Calculated properties

When AuZn₁₃ (C2/m, #12) is calculated with r2SCAN, the gold 5d density of states at the Fermi energy per eV per gold atom is 0.060 and the zinc 3d density of states at the Fermi energy per eV per zinc atom is 0.006.